With r2SCAN meta-GGA, we obtain for InMgSc₃ [Cmcm] a free-carrier plasma frequency of 2.08 eV, a Fermi velocity v_F (rms) of 2.38 ×10⁵ m/s, a ρλ of 29.4 ×10⁻¹⁶ Ω m², a minimum plasma frequency of 1.85 eV, a maximum Drude plasma frequency of 2.24 eV and a resistivity × MFP along the best axis of 24.5 ×10⁻¹⁶ Ω m².

Calculations on Sr3Rh2Ge7 [Cmmm] with r2SCAN meta-GGA yield a free-carrier plasma frequency of 3.91 eV, a Fermi velocity v_F (rms) of 5.36 ×10⁵ m/s, a ρλ of 18.1 ×10⁻¹⁶ Ω m², a minimum plasma frequency of 2.06 eV, a maximum Drude plasma frequency of 4.60 eV and a resistivity × MFP along the best axis of 13.0 ×10⁻¹⁶ Ω m².

With r2SCAN meta-GGA, we obtain for ErPdTl [P-62m] a free-carrier plasma frequency of 3.60 eV, a Fermi velocity v_F (rms) of 3.83 ×10⁵ m/s, a ρλ of 17.8 ×10⁻¹⁶ Ω m², a minimum plasma frequency of 2.92 eV, a maximum Drude plasma frequency of 4.67 eV and a resistivity × MFP along the best axis of 10.1 ×10⁻¹⁶ Ω m².

With r2SCAN meta-GGA, we obtain for BiSc₄Se₂ [Cmcm] a free-carrier plasma frequency of 2.02 eV, a Fermi velocity v_F (rms) of 2.54 ×10⁵ m/s, a ρλ of 32.8 ×10⁻¹⁶ Ω m², a minimum plasma frequency of 1.58 eV, a maximum Drude plasma frequency of 2.23 eV and a resistivity × MFP along the best axis of 26.7 ×10⁻¹⁶ Ω m².

With r2SCAN meta-GGA, we obtain for Al₂Au₂Ba₃ [Immm] a free-carrier plasma frequency of 2.96 eV, a Fermi velocity v_F (rms) of 4.24 ×10⁵ m/s, a ρλ of 25.4 ×10⁻¹⁶ Ω m², a minimum plasma frequency of 2.01 eV, a maximum Drude plasma frequency of 4.01 eV and a resistivity × MFP along the best axis of 15.4 ×10⁻¹⁶ Ω m².

With r2SCAN meta-GGA, we obtain for Ir₅Ru [Cmmm] a free-carrier plasma frequency of 9.10 eV, a Fermi velocity v_F (rms) of 7.40 ×10⁵ m/s, a ρλ of 4.67 ×10⁻¹⁶ Ω m², a minimum plasma frequency of 8.32 eV, a maximum Drude plasma frequency of 9.65 eV and a resistivity × MFP along the best axis of 4.23 ×10⁻¹⁶ Ω m².

Calculations on CoSbTe [Pmn21] with r2SCAN meta-GGA yield a free-carrier plasma frequency of 1.88 eV, a Fermi velocity v_F (rms) of 3.64 ×10⁵ m/s, a ρλ of 57.0 ×10⁻¹⁶ Ω m², a minimum plasma frequency of 1.42 eV, a maximum Drude plasma frequency of 2.28 eV and a resistivity × MFP along the best axis of 44.9 ×10⁻¹⁶ Ω m².

Calculations on La₄GePSe₂ [P2/m] with r²SCAN+rVV10 yield a free-carrier plasma frequency of 3.26 eV, a Fermi velocity v_F (rms) of 6.57 ×10⁵ m/s, a ρλ of 30.4 ×10⁻¹⁶ Ω m², a minimum plasma frequency of 3.22 eV, a maximum Drude plasma frequency of 3.30 eV and a resistivity × MFP along the best axis of 29.7 ×10⁻¹⁶ Ω m².